Formula & Space group & Case & Theory & Result \\
\hline
trigonal Ge1 Pd1 Sc1 & P31m, no. 157 & - & HSE06 & density of states within about 0.4 eV of the Fermi level 0.390 states/eV per atom \\
monoclinic C2 Ge1 Si2 & Cm, no. 8 & - & PBEsol & density of states within about 0.4 eV of the Fermi level 0.093 states/eV per atom; energy of mixing from Ge3C2 and Si3C2 in the Imm2 structure -34.05 meV/atom \\
orthorhombic ordered Ba$_{0.5}$Ca$_{0.5}$Pb$_2$ & Pnma, no. 62 & - & r2SCAN+SOC & density of states within about 0.4 eV of the Fermi level 0.469 states/eV per atom \\
Ti8C3N4 & C2/m & B substituting for C (site 2 of 2), 1 in 6 & HSE06 & density of states within about 0.4 eV of the Fermi level 0.223 states/eV per atom \\